Simulation summary

crystal	case	theory	remark	ΔE with respect to 0.937 SrO (rock salt) + 0.063 BaO (rock salt) [meV per formula unit]
SrO in the rock-salt structure with Ba occupying 1 of the 16 Sr sites in the cell	stress σ = 0	r²SCAN+rVV10	not checked against measurements	15.3